Simulation summary

- Ca7NbSi2N9 [P21/m]: r²SCAN E$_{form}$ -1.40 eV/atom
- La$_2$Cu$_2$O$_2$TeS [P4mm]: r2SCAN with HSE06 band edges (remark: only lower bounds) p-type limit of E$_F$ − E$_V$ -0.43 eV, n-type pinning energy below the conduction band minimum 1.79 eV
- bixbyite diindium trioxide, Mo–F complex (Mo$_\text{In}$–F$_\text{i}$): HSE (remark: Mo_In–F_i(+2) is lower with its parts further apart) trap level E$_t$ − E$_v$ (+2/+1) 1.84 eV, trap depth E$_c$ − E$_t$ (+2/+1) 0.76 eV
- Ca$_4$MgTe$_5$ (calcium magnesium telluride) [R$\bar{3}$m], (0001) slab, terminated by a half-occupied layer of Mg, with Te beneath: r2SCAN+rVV10 surface relaxation Δz of the outer Mg atoms (relative to the slab center, outward positive) -0.97 Å
- CaCu$_2$S$_2$ (calcium copper sulfide) [P$\bar{3}$m1]: r2SCAN with HSE06 band edges p-type limit of E$_F$ − E$_V$ -0.57 eV, n-type pinning energy below the conduction band minimum 1.55 eV
- Ba2LaCu2CoO7 [Pmmm]: r²SCAN E$_{form}$ -2.12 eV/atom
- alpha-dimagnesium silicate, substitutional Cl impurity at the O site (ClO), position 8d, fractional coordinates 0.16, 0.53, 0.28, growth limit with the lowest E$_{form}$ for this defect: r2SCAN with HSE06 band edges E$_{form}$ (E$_F$ at midgap) 1.64 eV
- Cs$_2$RbInP$_2$ (cesium rubidium indium phosphide) [Ibam], substitutional C impurity at the P site (CP): HSE trap level E$_t$ − E$_v$ (+2/+1) 0.39 eV, trap depth E$_c$ − E$_t$ (+2/+1) 1.16 eV, trap level E$_t$ − E$_v$ (+1/0) 0.84 eV, trap depth E$_c$ − E$_t$ (+1/0) 0.72 eV
- RbLiMoO$_4$ (lithium rubidium molybdate) [Cc], H interstitial (H$_\text{i}$): r2SCAN with HSE06 band edges ZPL (h⁺ capture at q = 0) 4.12 eV, Franck–Condon shift for hole capture at charge 0 1.30 eV, ⟨ħω⟩ (h⁺ capture, initial q = 0) 71 meV, lower bound on the HR factor for hole capture at charge 0 18.3, classical activation barrier to radiationless hole capture at a centre of charge 0 1.53 eV, luminescence band maximum for radiative capture of a hole by the defect with charge 0 2.82 eV
- SrCuSeF [P4/nmm], F vacancy (VF): HSE trap level E$_t$ − E$_v$ (+1/0) 1.68 eV, trap depth E$_c$ − E$_t$ (+1/0) 0.80 eV
- KCdSb [P4/nmm], Ba on K's site: r2SCAN+rVV10 with HSE06 band edges (remark: further charges may be stable) trap level E$_t$ − E$_v$ (+1/0) 0.36 eV, trap depth E$_c$ − E$_t$ (+1/0) 0.01 eV
- Sr2AuN [Cmcm], neutral Au vacancy, Au-rich: r²SCAN energy of formation with atoms fixed at their unrelaxed positions 0.81 eV, total magnetic moment change ΔM 0.0 μ_B